1. A15 Mo$_{3}$Pt [No. 223], Ga dopant on a Pt site, 1 in 8: PET-OMAD-S (machine-learned potential) substitution energy -0.27 eV
2. LiVSe$_{2}$ [No. 160], Mg dopant on a vanadium site, 1 in 7: SevenNet-l3i5 (machine-learned potential) substitution energy -0.44 eV